Within r²SCAN on r²SCAN+rVV10 geometries, a C atom (bonded to 3 F and C) of intact adsorbed CF3COOH on bare TiN(100) surface (coverage 0.86 per nm²) (remark: at best metastable, as a reacted form is lower) is found to have a ground-state q<sub>Bader</sub>(C) of 1.75 e, a net Bader charge of the core-ionized carbon atom, core-hole charge included of 0.78 e and a screening electrons gained by the adsorbate with the core hole (Bader count, which overstates charge transfer) of 0.73.
Within rev-vdW-DF2//r²SCAN+rVV10, tricarbonyl(trimethylenemethane)ruthenium adsorbed on a full inhibitor layer of thiophene (bound by thiophene → C4H4S*; 2.5 per nm²), less one molecule per cell, on clean Ru(0001) (1.57 nm² cell) (remark: not checked against measurements; it binds more strongly between the inhibitors) is found to have an energy of molecular adsorption, with negative values meaning bound of -0.67 eV.
the second transition state in the aqueous cleavage of the Hf-N bond of Hf(OH)3-NH2 (a cluster model of the oxidised surface of a nitride of Hf) by F⁻ (3 further explicit waters, etchant at 1 mol/L, a path on which the metal first binds the new group; at this point: Hf-N breaks) was studied in B3LYP-D4/C-PCM, where its Hf–N(leaving group) distance equals 3.172 Å and its imaginary frequency (absolute value) equals 104 cm-1.
Within r²SCAN+rVV10, a single B atom on freestanding pristine 1L h-BN (remark: bonds of the sheet break open; the atom probably desorbs more easily than it passes; changing places with one of the sheet's atoms may be far easier) is found to have a zero-point correction to the barrier to pass through the sheet from where it lands of 0.05 eV.
oxygen interstitial in low-density a-InGaZnO<sub>4</sub> with a density of 5.53 g cm⁻³ (at a site where it rests at charge 0 as a peroxide ion, with O bonded to Ga at 1.91 Å, Zn at 2.02 Å, and O bonded to Zn at 1.90 Å, In at 2.20 Å) was studied in DD-PBE0 (remark: a learned potential made the glass; not checked against measurements, and a related check on crystals missed; a single hole may be bound too weakly; one site in one model; includes a lasting rearrangement of the glass; a lower form of another sort isn't counted), where its (0/-) acceptor level below the conduction band equals 1.23 eV, its (-/2-) double acceptor level below the conduction band equals 2.09 eV, its (0/-) acceptor level above the valence band equals 2.48 eV and its (-/2-) double acceptor level above the valence band equals 1.63 eV.
Within PBE0-D3(BJ)//ωB97X-D3(BJ), the gas-phase dissociation RuOF2 → RuF2 + O (remark: not checked against measurements) is found to have a D_0 of 3.92 eV.
the aqueous-phase reaction between HF and SiHF<sub>2</sub>(GeH<sub>3</sub>) forming SiHF<sub>3</sub> and GeH<sub>4</sub> (undissociated molecules at 1 mol/L in pure water, no explicit solvent) was studied in ωB97M-V/SMD//B3LYP-D4 (remark: checked against only a few measurements; the continuum hydrates HF too weakly), where its G(products) − G(reactants) at 25 °C equals -138.0 kJ/mol and its electronic reaction energy ΔE equals -131.9 kJ/mol.
An ordered monolayer of the carboxylic acid C13H10O2 (R-COOH → RCOO* + ½ H2, R = biphenyl-4-yl) on clean Mo(110) was studied in r²SCAN+rVV10 on rev-vdW-DF2 geometries (remark: this kind of calculation missed its lab check; at one density or more, a carboxylate has bent over, and binds through its carbon too), where its surface coverage that minimizes the energy per molecule (out of 3.58, 4.09 and 4.77) equals 3.58 molecules/nm².
wurtzite Zn0.67Mg0.33O with Hf on 2.08% of the cation sites and compensating vacancies on 2.08% of the cation sites (stress-free, one quasi-random Zn30Mg16HfO48 cell, single domain) was studied in DFT (LDA) (remark: the same calculation in r2SCAN+rVV10 missed its lab check), where its d<sub>33</sub> equals 30.5 pm/V, its d<sub>31</sub> equals -12.1 pm/V, its d<sub>15</sub> equals -10.1 pm/V and its d<sub>33,f</sub> with in-plane substrate clamping, along c equals 12.62 pm/V.
Within DFT-PBEsol, the band of the O-H stretch of hydrogen-bonded OH bonded to Si (the higher in wavenumber of 2 such; one mode per cell) at the reacting site before the step O-H* + O-SiCl3* → (O)2SiCl2* + HCl (earlier: SiCl4 binds at O-H and loses Cl as HCl) on amorphous SiO2 with 4.1 OH per nm² (1.5 nm² cell) (remark: such values missed their lab check in r2SCAN+rVV10; one small patch, and a learned potential made the glass) is found to have a harmonic wavenumber of 3559 cm-1.
An O atom (bonded to 3 Ga; 2.71 Å from the defect) at an O vacancy holding two H (charge +2; as one H on metal and a hydroxyl; the missing O was bonded to 2 Ga and 1 Zn; nearest metals Ga at 1.9 Å, Ga at 2.0 Å, Zn at 2.9 Å, Ga at 3.3 Å and Ga at 3.3 Å) in amorphous In-Ga-Zn oxide (In:Ga:Zn = 1:3:2) was studied in HSE06 on r²SCAN geometries (remark: such values missed their lab check; a learned potential made the glass), where its ¹⁷O quadrupolar coupling constant C_Q equals 6.39 MHz.
One C atom captured by the Ni monovacancy in Ni<sub>3</sub>Si (Pm-3m, cubic) was studied in PBEsol on rescaled r²SCAN geometries (remark: not checked against measurements), where its log₁₀ c<sub>v</sub> for 50% C trapping at 100 °C (c<sub>v</sub> in vacancies per host atom) equals -7.5, its log₁₀ c<sub>v</sub> for 50% C trapping at 400 °C (c<sub>v</sub> in vacancies per host atom) equals -4.6 and its log₁₀ c<sub>v</sub> for 50% C trapping at 800 °C (c<sub>v</sub> in vacancies per host atom) equals -3.3.
SiHI<sub>2</sub> surface species on an MoSi<sub>2</sub>(112) slab (tetragonal, Si-terminated) was studied in optB88-vdW//rev-vdW-DF2 (remark: the same calculation in rev-vdW-DF2 missed its lab check; some starts fell apart, so it may be short-lived), where its ΔE<sub>form</sub> with HI, SiH<sub>4</sub> and H<sub>2</sub> gases as the energy reference equals -2.77 eV.
The reaction H* + H* → H2(g) (recombinative desorption) at two bonded surface atoms (Ga-H and N-H) on otherwise clean GaN(10-10), with one In atom in the nearest like top site that isn't bonded to the site (1.32 nm² cell) was studied in transition-state theory on ωB97M-V//r²SCAN+rVV10 (remark: r2SCAN+rVV10 missed its lab check on barriers), where its common logarithm of the reaction rate constant over the barrier (s⁻¹) at T = 700 °C equals 0.2, its common logarithm of the reaction rate constant over the barrier (s⁻¹) at T = 900 °C equals 2.4 and its common logarithm of the reaction rate constant over the barrier (s⁻¹) at T = 1100 °C equals 4.1.
a near-interface Ge dangling bond backed by three O, GeO<sub>2</sub> on Ge(001) (3.7 Å into the amorphous GeO2 from interface 2, total charge +1, reaction: Ge-H + H on an anion → bare Ge + H2) was studied in DFT (r2SCAN) (remark: one path at one site in one model; the end is hardly a minimum; not checked against measurements), where its E<sub>FS</sub> relative to isolated DB⁰ + H<sub>2</sub>(g) + h⁺ at the Ge VBM equals 0.53 eV.
gaseous P2⁻ (doublet, anion of: diphosphorus) was studied in ωB97X-D3(BJ), where its distance between the P atoms equals 1.949 Å.
Within RPBE//rev-vdW-DF2, SiH<sub>2</sub>Br(ads) → SiHBr(ads) + H(ads) on TiSi(210) (Si termination, b < c < a setting) is found to have a barrier height from the adsorbed reactant to the transition state of 0.36 eV.
Within HSE06 ΔSCF, an O atom (bonded to 1 Si at 1.63 Å and 2 In at 2.21 to 2.31 Å; 0.5 Å into the amorphous InGaZnO4 from the interface) in a stack of amorphous SiO2 on amorphous InGaZnO4 (remark: atoms' shifts narrowly missed their lab check; one small model of the interface) is found to have an O 1s binding energy shift relative to the average inside the amorphous InGaZnO<sub>4</sub> of 0.35 eV.
Within ωB97M-V/SMD//B3LYP-D4, Si nitride Si-N bond cleavage by H<sub>2</sub>PO<sub>4</sub>⁻ (Si(NH<sub>2</sub>)<sub>2</sub>F-NHSiH<sub>3</sub> cluster, aqueous phase) (3 further explicit waters, etchant at 1 mol/L, associative path) (remark: this method missed its lab check; a structure keeps a stray imaginary mode) is found to have a Gibbs free energy change from the separated reactants to the product complex at 25 °C of -53.7 kJ/mol.
Within r²SCAN+rVV10, the reaction Si-O + NH3 → Si-NH2 + H-O of one molecule with one Si-O bond in OSG (SiCOH) with one methyl group per three Si atoms (modeled as Si<sub>30</sub>C<sub>10</sub>O<sub>55</sub>H<sub>30</sub>) (at one 1.63 Å bond picked for a low transition state, with the attacked Si bonded to 4 O, and the leaving O to 2 Si at an angle of 126° to the bond, at the transition state) (remark: the glass is a bond-switching model) is found to have a Bader atomic charge Q of the attacked silicon centre of 3.22 e, a Bader charge of the leaving oxygen of -1.54 e, a partial charge (Bader) on the molecule's N of -1.52 e and a Bader charge of the transferred hydrogen of 0.58 e.
regular Ga-O bond near the a-HfO<sub>2</sub>/a-InGa<sub>3</sub>Zn<sub>2</sub>O<sub>8</sub> interface (2.2 Å into the amorphous InGa3Zn2O8 from interface 1, total charge 0, reaction: Ga-O + H2O → Ga-OH + H-O) was studied in HISS (remark: one path at one site in one model; an end point may not be fully relaxed; may include a change elsewhere in the stack; not checked against measurements), where its formation energy of the initial state from the neutral site and gas-phase H<sub>2</sub>O equals -0.16 eV, its apparent reaction barrier measured from the isolated neutral site and gaseous H<sub>2</sub>O equals 0.38 eV and its relative energy of the final state (zero: separated neutral site and H<sub>2</sub>O gas molecule) equals -0.05 eV.
an unsupported 2-cation-layer (010) slab cleaved from ferroelectric o-Hf<sub>0.5</sub>Zr<sub>0.5</sub>O<sub>2</sub> (Pca21) (polar axis c, Hf and Zr in alternate planes, bare) was studied in r²SCAN+rVV10 (remark: not checked against measurements; the film left that phase as it relaxed, and what it became depends on the search), where its ⟨d<sub>bond</sub>⟩ in cation layer 1 from the surface (both faces averaged) equals 2.065 Å.
Within r²SCAN+rVV10, pentakis(dimethylamido)tantalum adsorbed on a full inhibitor layer of butanethiol (bound by BuSH → C4H9S* + ½ H2; 6.1 per nm²), less one molecule per cell, on clean Cu(111) (1.48 nm² cell) is found to have a closest Ta···H contact, Ta of the molecule to H of an inhibitor of 3.33 Å, an elevation of the precursor's Ta above the highest non-hydrogen atom of the undisturbed layer of 3.7 Å and a net Bader charge on the adsorbed molecule of 0.01 e.
Within r²SCAN+rVV10, the reaction Ag* + Cl* + CF3COOH(g) → Ag vacancy + Ag(CF3COO)(g) + HCl(g) at a top Ag atom (originally bonded to 4 Cl) on AgCl(100) facet (1.81 nm² cell) (remark: this method missed its lab check on which materials etch; the whole slab distorted, so it may not be the real surface) is found to have an overall reaction energy per atom removed of 3.49 eV.